{"formula": "ordered CaHf0.5Zr0.5GeO5", "sg": "P-1, No. 2", "xc": "HSE06", "remark": "doubtful: the cell and its end members may not have kept one structure", "mixing energy relative to CaHfGeO5 and CaZrGeO5 in the C2/c structure [meV per atom]": -0.937}